DFT results

| Crystal | Case | Functional | Remark | Transition level above valence band of amorphous InGaZn4O7 (+1/0) [eV] |
|---|---|---|---|---|
| interstitial C near the interface of amorphous Al2O3 on amorphous InGaZn4O7 | 1.8 Å into the amorphous InGaZn4O7 from interface 1, bonded to 3 O at charge +4, bonded to 1 O + 2 Zn at charge 0 | r2SCAN | one site in one model; one charge is only metastable; the glass itself may hold the carrier; a lower electronic state wasn't relaxed; the same calculation in HSE06 missed its lab check | 1.92 |
| substitutional N on an O site near the amorphous HfO2/amorphous InGaZn4O7 interface | 0.8 Å into the amorphous InGaZn4O7 from interface 2, at a site bonded to 1 Hf + 1 In + 2 Zn | TASK | one site in one model; a metastable level in HSE06; includes a wider rearrangement of the stack; the same calculation in HSE06 missed its lab check | 1.00 |